Simulation summary

PbSr3H2 [Cmcm] was studied in r²SCAN, where its directional harmonic mean hole mass ⟨1/m_h*⟩⁻¹ equals 0.493 m_e, its arithmetic mean of the Voigt and Reuss shear moduli equals 19.50 GPa, its aggregate Young's modulus Y (VRH) equals 47.60 GPa, its VRH Poisson's ratio equals 0.221 and its polycrystalline longitudinal sound velocity equals 3.383 km s⁻¹.
Within rigid-ion Morse (force field), orthorhombic SnSrO3 [Pnma] (under +1.8% shear between [001] and [010]) is found to have a strain energy of 1.210 meV per atom and a shear stress component of 1.608 GPa.